At the HSE06 level, B on Al's site next to interstitial N in wurtzite AlN (P63mc) (charge +1, spin 1, about Cs symmetry, nucleus: N with 1 B at 1.61 Å and 3 Al at 1.90 to 1.96 Å, 2.45 Å from the atom with the most spin, mean of 2 alike) (remark: the ground state is unsure) shows an isotropic hyperfine parameter A_iso of ¹⁴N of 4.80 MHz, a dipolar hyperfine coupling T of ¹⁴N (A∥ = A_iso + 2T) of 1.23 MHz, a C_Q(¹⁴N) of 1.41 MHz, an asymmetry parameter of the electric-field-gradient (EFG) tensor of 0.10, a spin-up minus spin-down electron count in the atom's Voronoi cell of 0.041 electrons and a PAW-sphere s spin population of the atom of 0.004 electrons.

At the DD-PBE0 on HSE06 geometries level, a defect pair of a P atom occupying a N lattice site and an As atom occupying a N lattice site (PN–AsN) in hexagonal GaN (charge +1, spin 1/2, about C1 symmetry, nucleus: N with 4 Ga at 1.92 to 1.97 Å, 3.32 Å from the atom with the most spin) shows an isotropic hyperfine parameter A_iso of ¹⁴N of 10.2 MHz, a dipolar hyperfine coupling T of ¹⁴N (A∥ = A_iso + 2T) of 3.30 MHz, a C_Q(¹⁴N) of 0.31 MHz and a spin-up minus spin-down electron count in the atom's Voronoi cell of 0.065 electrons.